DFT results

PW91 run on LiF, neutral F self-interstitial, 32-atom supercell finished: theoretical widest gap in the density of states around EF = 7.538 eV, theoretical E_gap (HOMO-LUMO) = 1.267 eV; vs experiment: undoped LiF (Fm-3m): band gap 14.4 eV
AM05 run on orthorhombic HfWCo2Si2 (010) in Pmc2_1, 21.2 Å slab finished: theoretical VBM–CBM gap = 0.00 eV